[r2SCAN+rVV10] Nb₆C₃P₂Cl₂ (#164): maximum plasma frequency over all directions = 4.81 eV, plasma frequency spread Δω_p (max − min) = 3.92 eV